Calculated properties

rhombohedral CSi (space group R3m), external pressure of 3 GPa by DFT (PBEsol) -> cell parameter a 2.843 angstrom, c 35.31 angstrom, density 3.232 g/cm^3, mean distance to the closest neighbouring atom 1.803 angstrom, shortest bond length from C to its first coordination sphere 1.525 angstrom, d_max from C to its first coordination shell 1.886 angstrom [expt.: CSi (moissanite (hexagonal), P63mc) at ambient pressure: density 3.2 g/cm³]
rhombohedral AlO₄ScZn (space group R3m), biaxially strained by -1% in the (0001) plane by DFT (PBEsol) -> cell parameter a 3.186 angstrom, c 25.49 angstrom, density 4.476 g/cm^3, mean distance to the closest neighbouring atom 1.922 angstrom, shortest bond length from O to its first coordination sphere 1.840 angstrom, d_max from O to its first coordination shell 2.118 angstrom
hexagonal FeGe (space group P6/mmm), antiferromagnetic order between adjacent (0001) planes by DFT (PBE) -> cell parameter a 4.972 angstrom, c 4.060 angstrom, density 7.363 g/cm^3, mean distance to the closest neighbouring atom 2.486 angstrom [expt.: FeGe (hexagonal B35 (CoSn type), P6/mmm): a = 5.002, c = 4.055 Å]
InCu3O2 (space group Pmma) by r2SCAN meta-GGA -> cell parameter a 7.080 angstrom, unit-cell edge length b 5.774 angstrom, c 4.551 angstrom, density 6.025 g/cm^3, mean distance to the closest neighbouring atom 1.936 angstrom, shortest bond length from In to its first coordination sphere 2.402 angstrom
monoclinic HfNb₃Si₄ (space group Pm) by DFT (PBE) -> cell parameter a 5.100 angstrom, unit-cell edge length b 3.767 angstrom, c 6.636 angstrom, density 7.419 g/cm^3, mean distance to the closest neighbouring atom 2.531 angstrom, angle β between the conventional lattice vectors a and c 90.53 deg
tetragonal GeSi₉TaW₄ (space group I4mm) by DFT (PBE) -> cell parameter a 3.250 angstrom, c 39.93 angstrom, density 9.781 g/cm^3, mean distance to the closest neighbouring atom 2.628 angstrom, shortest bond length from Ta to its first coordination sphere 2.671 angstrom, d_max from Ta to its first coordination shell 2.702 angstrom
rhombohedral IrLi₂O₆Re (space group R3), biaxially strained by +1% in the (0001) plane by DFT (PBEsol) -> cell parameter a 5.113 angstrom, c 13.17 angstrom, density 8.160 g/cm^3, mean distance to the closest neighbouring atom 1.925 angstrom, shortest bond length from Li to its first coordination sphere 1.947 angstrom, d_max from Li to its first coordination shell 1.956 angstrom
Cs2PbO3 (space group Cmcm), +2% biaxial strain in the (001) plane by DFT (PBEsol) -> cell parameter a 11.50 angstrom, unit-cell edge length b 7.913 angstrom, c 6.021 angstrom, density 6.318 g/cm^3, mean distance to the closest neighbouring atom 2.413 angstrom, shortest bond length from Pb to its first coordination sphere 2.054 angstrom
orthorhombic ordered Zr₀.₂₅Ti₀.₇₅Si₂ (space group C222), +1% strain applied along the [100] axis by DFT (PBEsol) -> cell parameter a 8.385 angstrom, unit-cell edge length b 8.628 angstrom, c 4.837 angstrom, density 4.360 g/cm^3, mean distance to the closest neighbouring atom 2.544 angstrom, shortest bond length from Si to its first coordination sphere 2.515 angstrom
rhombohedral As₁₂Gd₁₄Sn₃ (space group R3) by PBE+U -> cell parameter a 12.64 angstrom, c 15.95 angstrom
Hf3ZrO8 (space group P-4m2) by DFT-LDA -> cell parameter a 3.536 angstrom, c 10.17 angstrom, density 9.857 g/cm^3, mean distance to the closest neighbouring atom 2.057 angstrom, shortest bond length from Hf to its first coordination sphere 2.054 angstrom, d_max from Hf to its first coordination shell 2.310 angstrom
tetragonal HfS₈SnZr₂ (space group I4̄), external pressure of 4 GPa by DFT (PBEsol) -> cell parameter a 6.086 angstrom, c 12.66 angstrom, density 5.212 g/cm^3, mean distance to the closest neighbouring atom 2.458 angstrom, shortest bond length from Sn to its first coordination sphere 2.398 angstrom, d_max from Sn to its first coordination shell 2.398 angstrom